DFT results

When RhSrZn2 [Cmcm, orthorhombic] is calculated with r2SCAN, the electrons per atom (filled shells, Rh 4d) is 9.0, the band centre from the Fermi level (filled shells, Rh 4d) is -2.13 eV, the electrons per atom (filled shells, Zn 3d) is 10 and the band centre from the Fermi level (filled shells, Zn 3d) is -7.26 eV.